{"compound": "zinc sulfate (ZnSO4)", "space_group": "Pnma", "method": "DFT (r2SCAN)", "formation energy per atom [eV atom⁻¹]": -1.56, "measured": "formation enthalpy = -983 kJ/mol (298 K)"}
{"compound": "La2O2(O2)", "space_group": "C2/m", "method": "r²SCAN+rVV10", "formation energy per atom [eV atom⁻¹]": -3.20}